Calculated properties

| formula | space group | system | method | remark | result |
|---|---|---|---|---|---|
| Rh$_{4}$CoNi$_{5}$ intermetallic | C2/m | - | HSE06 | doubtful: it includes the strain energy of another functional's geometry | E$_{form}$ -0.13 eV/atom |
| MnRh$_{5}$In$_{4}$ intermetallic | P4/mmm | (101) face, 9.3-Å-thick slab | HSE06 | - | work function Φ 3.76 eV |
| SrCa$_{8}$Bi$_{6}$ intermetallic | R$\bar{3}$ | (0001) face, 14.5-Å-thick slab | PBEsol | - | surface formation energy 0.44 J/m2 |
| FePt2 | I4/mmm | (001) surface, 11.3 Å film | HSEsol | - | net spin moment 1.37 μB per atom |
| Mo | - | (001) film, about 8 Å thick, with W for the outermost Mo | r2SCAN | - | density of states N(E) averaged over approximately E$_{F}$ ± 0.2 eV 0.815 states/eV per atom |
| hafnium palladium arsenide (Hf$_{6}$PdAs$_{2}$) | P31m | - | LDA | - | density of states N(E) averaged over approximately E$_{F}$ ± 0.4 eV 0.645 states/eV per atom |
| InGa$_{4}$As$_{4}$Sb | Imm2 | (100) face, 8.3-Å-thick slab | HSE06 | - | electron affinity (EA) 3.78 eV |
| PbCd7S8 | Amm2 | neutral Cd vacancy (site 2 of 4), 32-atom cell, from the pure elements | SCAN+rVV10 | doubtful: it includes the strain energy of another functional's geometry | defect formation enthalpy ΔH$_{f}$ 3.04 eV |